{"formula": "reaction TiF4* + H* → TiF3* + HF* on Si/Ti-terminated C54-TiSi2(131) (axes a < b < c)", "xc": "rev-vdW-DF2", "remark": "the saddle is only one stage's, and another may be higher; DFT didn't follow the whole path", "transition-state Ti–F bond length for the bond being broken [Å]": 3.39, "F···H distance in the TS geometry (bond making) [Å]": 0.94, "magnitude of the imaginary vibrational wavenumber at the saddle point, slab kept rigid [1/cm]": 47, "q_Bader(ads) at the TS [e]": -0.31, "zero-point vibrational energy correction to the forward reaction barrier [eV]": 0.05}